polar orthorhombic HfO2 (Pca2_1, no. 29), N_O–Sr_Hf center, charge +2, at a 3-fold site of O, C1 symmetry, local vibrational mode: the highest of 2 by r2SCAN → fraction of the mode's kinetic energy localized on the defect's N atom 0.57, normalized kinetic energy distribution (KED) weight in the mode for a neighboring O atom 1.35 Å away from the defect's N 0.29, normalized kinetic energy distribution (KED) weight in the mode for a neighboring O atom 1.37 Å away from the defect's N 0.13
initially bare 4H-SiC(11-20) after adsorption of 14.9 HF per nm², removal of one surface atom as CF4(g), 1.07 nm² surface cell by HSE06//r²SCAN+rVV10 (remark: not checked against measurements; a rebuilt layer, which a real surface needn't reach; an upper bound) → energy cost of removal at the easiest site found, with any ligands abstracted from the surface 10.67 eV